Calculated properties

Ca4Al2(CO3)(OH)12·5H2O (space group P1) by r2SCAN+rVV10 => occupation n_3p per Al atom 0.7, centre of gravity of the occupied Al 3p states with respect to the top of the valence band -3.99 eV, occupation n_1s per H atom 0.3, centre of gravity of the occupied H 1s states with respect to the top of the valence band -6.14 eV, occupation n_2p per C atom 1.4, centre of gravity of the occupied C 2p states with respect to the top of the valence band -5.68 eV
C28H28Br2N2O12 (space group P-1, No. 2) by r2SCAN+rVV10 => occupation n_2p per N atom 3.4, centre of gravity of the occupied N 2p states with respect to the top of the valence band -6.55 eV, occupation n_4p per Br atom 5.0, centre of gravity of the occupied Br 4p states with respect to the top of the valence band -1.83 eV
ZrTi2Al (space group Cmcm) by DFT (r2SCAN) => occupation n_4d per Zr atom 3.3, Zr 4d-band center vs. EF (occupied states) -1.55 eV, occupation n_3d per Ti atom 2.9, Ti 3d-band center vs. EF (occupied states) -1.19 eV, occupation n_3p per Al atom 2.5, Al 3p-band center vs. EF (occupied states) -2.32 eV
RhTiRuSe4 (space group Cm, No. 8) by DFT (r2SCAN) => occupation n_4d per Rh atom 8.1, Rh 4d-band center vs. EF (occupied states) -3.12 eV, occupation n_3d per Ti atom 2.8, Ti 3d-band center vs. EF (occupied states) -2.92 eV, occupation n_4d per Ru atom 7.2, Ru 4d-band center vs. EF (occupied states) -2.52 eV
NaNpCl5 (space group C2/c, No. 15) by r2SCAN+U => occupation n_6d per Np atom 2.1, occupation n_5f per Np atom 3.8, centre of gravity of the occupied Np 5f states with respect to the top of the valence band -0.97 eV, occupation n_3p per Cl atom 5.4, centre of gravity of the occupied Cl 3p states with respect to the top of the valence band -1.68 eV
Y5NiIn2 (space group Pbam, No. 55) by DFT (r2SCAN) => occupation n_4d per Y atom 2.0, Y 4d-band center vs. EF (occupied states) -1.48 eV, occupation n_3d per Ni atom 8.8, Ni 3d-band center vs. EF (occupied states) -2.01 eV, occupation n_5s per In atom 1.2, In 5s-band center vs. EF (occupied states) -5.65 eV
Sr2Cu4GeSb3 (space group P-4m2) by DFT (r2SCAN) => occupation n_3d per Cu atom 9.8, Cu 3d-band center vs. EF (occupied states) -3.15 eV, occupation n_4s per Ge atom 1.8, Ge 4s-band center vs. EF (occupied states) -7.98 eV, occupation n_4p per Ge atom 3.1, Ge 4p-band center vs. EF (occupied states) -3.02 eV
Hf3Zr6N (space group Cmc21, No. 36) by DFT (r2SCAN) => occupation n_5d per Hf atom 2.9, Hf 5d-band center vs. EF (occupied states) -1.53 eV, occupation n_4d per Zr atom 3.0, Zr 4d-band center vs. EF (occupied states) -1.50 eV, occupation n_2p per N atom 4.1, N 2p-band center vs. EF (occupied states) -5.04 eV
Hf3Co2RhGa3 (space group P-62m) by DFT (r2SCAN) => occupation n_5d per Hf atom 3.1, Hf 5d-band center vs. EF (occupied states) -2.48 eV, occupation n_3d per Co atom 7.8, Co 3d-band center vs. EF (occupied states) -1.95 eV, occupation n_4d per Rh atom 8.3, Rh 4d-band center vs. EF (occupied states) -2.93 eV
SrTiSi2O7 (space group C2, No. 5) by DFT (r2SCAN) => occupation n_3d per Ti atom 1.9, centre of gravity of the occupied Ti 3d states with respect to the top of the valence band -3.35 eV, occupation n_3p per Si atom 0.9, centre of gravity of the occupied Si 3p states with respect to the top of the valence band -4.20 eV, occupation n_2p per O atom 5.1, centre of gravity of the occupied O 2p states with respect to the top of the valence band -2.55 eV
Sc6RuAl3 (space group P21/m) by DFT (r2SCAN) => occupation n_3d per Sc atom 1.9, Sc 3d-band center vs. EF (occupied states) -1.53 eV, occupation n_4d per Ru atom 7.5, Ru 4d-band center vs. EF (occupied states) -2.19 eV, occupation n_3p per Al atom 2.6, Al 3p-band center vs. EF (occupied states) -2.24 eV
β-strontium orthosilicate (space group P21/c, No. 14) by DFT (r2SCAN) => occupation n_3p per Si atom 0.9, centre of gravity of the occupied Si 3p states with respect to the top of the valence band -3.46 eV, occupation n_2p per O atom 5.3, centre of gravity of the occupied O 2p states with respect to the top of the valence band -1.91 eV
TiFeGe2 (space group P4/nmm, No. 129) by DFT (r2SCAN) => occupation n_3d per Ti atom 3.0, Ti 3d-band center vs. EF (occupied states) -1.83 eV, occupation n_3d per Fe atom 6.7, Fe 3d-band center vs. EF (occupied states) -2.89 eV, occupation n_4s per Ge atom 1.4, Ge 4s-band center vs. EF (occupied states) -8.91 eV
Cs2LiSbBr6 (space group Fm-3m) by r2SCAN+rVV10 => occupation n_5p per Cs atom 6.0, centre of gravity of the occupied Cs 5p states with respect to the top of the valence band -7.24 eV, occupation n_5s per Sb atom 2.0, centre of gravity of the occupied Sb 5s states with respect to the top of the valence band -7.52 eV, occupation n_5p per Sb atom 2.1, occupation n_4p per Br atom 5.6
Mn2Si(P2O7)2 (space group C2/c, No. 15) by r2SCAN+U => occupation n_3d per Mn atom 5.1, centre of gravity of the occupied Mn 3d states with respect to the top of the valence band -2.03 eV, occupation n_3p per Si atom 0.8, centre of gravity of the occupied Si 3p states with respect to the top of the valence band -7.89 eV, occupation n_3p per P atom 1.0, centre of gravity of the occupied P 3p states with respect to the top of the valence band -6.86 eV
Sr2Ni4GeP3 (space group P4mm, No. 99) by DFT (r2SCAN) => occupation n_3d per Ni atom 8.9, Ni 3d-band center vs. EF (occupied states) -2.38 eV, occupation n_4s per Ge atom 1.6, Ge 4s-band center vs. EF (occupied states) -9.12 eV, occupation n_4p per Ge atom 3.2, Ge 4p-band center vs. EF (occupied states) -3.30 eV
V5Cr4Al (space group P4/mmm, No. 123) by DFT (r2SCAN) => occupation n_3d per V atom 3.9, V 3d-band center vs. EF (occupied states) -1.66 eV, occupation n_3d per Cr atom 5.2, Cr 3d-band center vs. EF (occupied states) -1.67 eV, occupation n_3p per Al atom 2.5, Al 3p-band center vs. EF (occupied states) -3.16 eV
Ti2NbSnN (space group Cmcm, No. 63) by DFT (r2SCAN) => occupation n_3d per Ti atom 2.8, Ti 3d-band center vs. EF (occupied states) -2.26 eV, occupation n_4d per Nb atom 4.1, Nb 4d-band center vs. EF (occupied states) -2.57 eV, occupation n_5s per Sn atom 1.3, Sn 5s-band center vs. EF (occupied states) -8.58 eV
Mg2Pd6Cu (space group P42/mnm) by DFT (r2SCAN) => occupation n_4d per Pd atom 9.5, Pd 4d-band center vs. EF (occupied states) -2.53 eV, occupation n_3d per Cu atom 9.8, Cu 3d-band center vs. EF (occupied states) -2.24 eV
Hf2Be17 (space group R-3m, No. 166) by DFT (r2SCAN) => occupation n_5d per Hf atom 2.9, Hf 5d-band center vs. EF (occupied states) -2.40 eV
CuInSiS4 (space group I-4, No. 82) by DFT (r2SCAN) => occupation n_3p per S atom 4.7, centre of gravity of the occupied S 3p states with respect to the top of the valence band -3.34 eV
PdAuZn5 (space group P4/mmm, No. 123) by DFT (r2SCAN) => occupation n_4d per Pd atom 9.6, Pd 4d-band center vs. EF (occupied states) -3.64 eV, occupation n_5d per Au atom 9.8, Au 5d-band center vs. EF (occupied states) -5.25 eV, occupation n_3d per Zn atom 10, Zn 3d-band center vs. EF (occupied states) -7.71 eV
Na2Cu2S3 (space group C2/m, No. 12) by DFT (r2SCAN) => occupation n_3d per Cu atom 9.6, Cu 3d-band center vs. EF (occupied states) -2.30 eV, occupation n_3p per S atom 5.0, S 3p-band center vs. EF (occupied states) -3.33 eV
Ba8RhPd2 (space group C2/m, No. 12) by r2SCAN+rVV10 => occupation n_5p per Ba atom 6.0, Ba 5p-band center vs. EF (occupied states) -14.28 eV, occupation n_4d per Rh atom 9.1, Rh 4d-band center vs. EF (occupied states) -2.02 eV, occupation n_4d per Pd atom 9.7, Pd 4d-band center vs. EF (occupied states) -2.66 eV
BaSrNi2As4 (space group Amm2, No. 38) by DFT (r2SCAN) => occupation n_5p per Ba atom 6.0, Ba 5p-band center vs. EF (occupied states) -13.19 eV, occupation n_3d per Ni atom 8.9, Ni 3d-band center vs. EF (occupied states) -1.95 eV, occupation n_4s per As atom 1.8, As 4s-band center vs. EF (occupied states) -11.05 eV
Mn4Rh2As3 (space group Amm2, No. 38) by DFT (r2SCAN) => occupation n_3d per Mn atom 5.5, Mn 3d-band center vs. EF (occupied states) -3.30 eV, occupation n_4d per Rh atom 8.4, Rh 4d-band center vs. EF (occupied states) -2.90 eV, occupation n_4s per As atom 1.6, As 4s-band center vs. EF (occupied states) -12.46 eV
Na4LiPa3S8 (space group R-3m) by DFT (r2SCAN) => occupation n_6d per Pa atom 2.4, occupation n_5f per Pa atom 1.8, Pa 5f-band center vs. EF (occupied states) -1.37 eV, occupation n_3p per S atom 4.7, S 3p-band center vs. EF (occupied states) -3.86 eV
Fr2LiAcCl6 (space group Fm-3m) by r2SCAN+rVV10 => occupation n_6d per Ac atom 1.7, occupation n_5f per Ac atom 0.5, centre of gravity of the occupied Ac 5f states with respect to the top of the valence band -0.96 eV, occupation n_3p per Cl atom 5.6, centre of gravity of the occupied Cl 3p states with respect to the top of the valence band -0.86 eV
NaCo(CO3)(PO4) (space group P21, No. 4) by r2SCAN+U => occupation n_2p per O atom 4.8, centre of gravity of the occupied O 2p states with respect to the top of the valence band -2.95 eV
Ti5AlGe3 (space group P63/mcm, No. 193) by DFT (r2SCAN) => occupation n_3d per Ti atom 3.0, Ti 3d-band center vs. EF (occupied states) -1.56 eV, occupation n_4s per Ge atom 1.4, Ge 4s-band center vs. EF (occupied states) -9.00 eV, occupation n_4p per Ge atom 3.1, Ge 4p-band center vs. EF (occupied states) -3.06 eV
KCoPO4·H2O (space group Pc, No. 7) by r2SCAN+U => occupation n_3p per K atom 6.0, centre of gravity of the occupied K 3p states with respect to the top of the valence band -12.08 eV, occupation n_3d per Co atom 7.2, centre of gravity of the occupied Co 3d states with respect to the top of the valence band -2.43 eV, occupation n_1s per H atom 0.4, centre of gravity of the occupied H 1s states with respect to the top of the valence band -8.13 eV
ZrAgAuZn (space group F-43m, No. 216) by DFT (r2SCAN) => occupation n_3d per Zn atom 10, Zn 3d-band center vs. EF (occupied states) -7.39 eV